Ir(acac)(CO)2 adsorbed on Ir(111) precovered with 3.7 NH per nm², 1.61 nm² cell, acac: acetylacetonate; rev-vdW-DF2 (remark: the layer rearranges into a higher form than its reference, and a lower one may exist; the search may have missed a lower arrangement of the layer); shortest bond from adsorbate Ir to surface Ir 2.60 Å; shortest bond from adsorbate C to surface Ir 1.95 Å; longest C-C bond length within the adsorbate 1.50 Å; Ir-O bond length within the adsorbate 2.06 Å; longest C-O bond length within the adsorbate 1.29 Å; longest Ir-C bond length within the adsorbate 2.05 Å